DFT results

antipolar Pbca-Hf0.5Zr0.5O2 with 6.25% of the host cations replaced by barium and 12.5% by tantalum, zero stress, one Hf13Zr13Ta4Ba2O64 special quasirandom structure (SQS) by HSE06 on r²SCAN+rVV10 geometries (remark: not checked against measurements) -> calculated bandgap (counting any defect levels) 4.46 eV
first intermediate in the cleavage of the Si–O bond of the SiGe cluster model SiH2(GeH3)-OH by HF in aqueous solution, 3 further explicit waters, etchant at 1 mol/L, associative path; at this point: adduct by ωB97M-V/SMD//B3LYP-D4 -> Si–O(leaving group) Wiberg bond index 0.45, IAO partial charge of the central Si 0.97 e, charge of the departing O atom in the intrinsic atomic orbital basis -0.86 e, Wiberg bond order (WBO) of the new silicon–fluorine bond 0.41
amorphous ternary oxide containing gallium and zinc in a mole ratio of 1 to 1, O atom (bonded to 2 Ga and 1 Zn; 3.52 Å from the defect) at an O vacancy holding one H (charge +1; as H on metal; the missing O was bonded to 2 Ga and 1 Zn; nearest metals Ga at 1.6 Å, Ga at 2.0 Å, Zn at 2.5 Å, Zn at 3.1 Å and Zn at 3.3 Å) by DFT (r2SCAN) (remark: not checked against measurements; a learned potential made the glass; without the cell's charged background, about 0.2 eV higher per unit of positive charge; with the core hole its sign may differ) -> initial-state contribution to the O 1s binding energy shift from the average over O atoms in the defect-free film 0.29 eV, O 1s binding energy shift in the initial-state approximation, relative to the same atom without the defect 0.02 eV
m-HfO2, Si–Ti defect pair (Si_Hf–Ti_Hf), charge 0, atom: Si with 4 O at 1.65 to 1.72 Å, part of the defect by PBEsol ΔSCF on r²SCAN geometries (remark: such values missed their lab check; the frozen core may make Si's shifts 10 to 20% too large) -> Si 2p core-level shift with respect to Si_Hf in the 0 charge state -0.09 eV
Cr at the Σ19 (116)[1-10] symmetric tilt grain boundary in bcc Mo, one solute atom per 0.61 nm² by DFT (r2SCAN) (remark: not checked against measurements) -> free surface segregation energy E_seg (bulk Mo substitutional reference, as-cleaved solute site, exothermic negative) -0.81 eV
diffusion of the pair of substitutional Si and a vacancy on Ni sites along the Σ5 (310)[001] symmetric tilt grain boundary in CsCl-type NiAl by DFT-PBEsol (remark: not checked against measurements; the defect's lowest form includes an antisite, and might come apart) -> defect segregation energy, E_seg, from the NiAl bulk to the boundary (negative for attraction) -1.57 eV
cubic Al (space group Fm-3m, cubic), F_Al–N_i pair (with F off-center), supercell size: 108 sites by PBEsol on rescaled r²SCAN geometries (remark: not checked against measurements; may include binding to the vacancy beside F; the interaction reaches far, so further shells and periodic images may matter) -> binding energy (most stable structure identified, positive for attraction and negative for repulsion) 0.296 eV
cubic Y2O3 (space group Ia-3, cubic), Al–Si defect pair (Al_Y–Si_Y), charge +1, C1 symmetry, local vibrational mode: the 2nd highest of 5, mainly a stretch of O-Si by DFT (r2SCAN) -> fractional contribution to the kinetic energy of the mode from one oxygen atom located 1.69 Å from the defect silicon 0.61, proportion of the vibrational mode's kinetic energy localised on the silicon of the defect 0.33, angle between ⟨111⟩ and the displacement of the defect Si atom 2 deg